DFT results

Q: What does MACE-MPA-0 (machine-learned potential) give for the neutral Hf vacancy in NbHf2N3 (Immm) (30 atoms per supercell, pure elements as reference)?
A: The formation energy is 2.24 eV.

Task: estimate the MACE-MPA-0+D3(BJ) (machine-learned potential) result for a neutral Ge-on-S antisite in germanium disulfide (P4_2/nmc) (sulfur-rich, 24 atoms/cell).
Answer: formation energy 2.23 eV